DFT results

With HSE06, we obtain for a (1 2 0)-oriented orthorhombic Ba(OH)₂·H₂O surface (Pmc2₁) (top layer H, then a half-occupied layer of O₂H₂, a half-occupied layer of O₂H₂, O, Ba, H and H, from the bulk band edges) a conduction band minimum below the vacuum level of 0.31 eV.
With r²SCAN with HSE06 band edges, we obtain for F on S's site in Ag8GeS6 (Pna21) (site 4a at 0.24 0.73 0.11, in the growth that favours it most) a ΔE_f(q = +1) with the Fermi energy at the VBM of -0.37 eV, a ΔE_f(q = 0) with the Fermi energy at the VBM of 1.16 eV and a ΔE_f(q = -1) with the Fermi energy at the VBM of 2.87 eV.
With r²SCAN+rVV10, we obtain for a (1 0 0)-oriented tetragonal CuIn₂PSe₂ surface (I4̄m2) (top layer CuIn₂PSe₂, then CuIn₂PSe₂) a Se surface-atom displacement along the outward normal, referenced to the slab center of 0.22 Å, a Cu surface-atom displacement along the outward normal, referenced to the slab center of -0.51 Å and a P surface-atom displacement along the outward normal, referenced to the slab center of 0.23 Å.
Calculations on the (02-21) surface of MnIn4SnS8 (R3m) (ending in 2 S (out of 3 S) over S and, on the other side, ending in S (out of 3 S) over Mn) with r2SCAN yield a mean surface excess energy per unit area of 0.38 J/m2 and a half the trace of the mean surface stress tensor (tensile positive) of 1.2 N/m.